At the SevenNet-l3i5 (machine-learned potential) level, K₂NaLiPbO₄ (Cm, No. 8) (remark: doubtful: the cell and its end members may not have kept one structure) shows an energy of mixing from K2Li2PbO4 and K2Na2PbO4 in the C2/m structure of 56.27 meV/atom.